Simulation summary

monoclinic HfO2 (P21/c), C on O's site next to Lu on Hf's site, charge 0, spin 1/2, on the O site with 3 Hf at a mean 2.08 Å, about C1 symmetry, nucleus: Lu with 6 O at 2.15 to 2.33 Å, part of the defect, 2.86 Å from the atom with the most spin
functional: PBEsol on HSE06 geometries
remark: the isotropic part lacks core polarization
¹⁷⁵Lu isotropic hyperfine coupling constant A_iso: -7.28 MHz
anisotropic ¹⁷⁵Lu hyperfine constant b (A∥ = a + 2b): -0.81 MHz